gaseous SiBr2(OH)2 by ωB97X-D3(BJ) => molecular dipole moment 0.47 D
gaseous In(CH3)2(NH2) by ωB97X-D3(BJ) => molecular dipole moment 0.37 D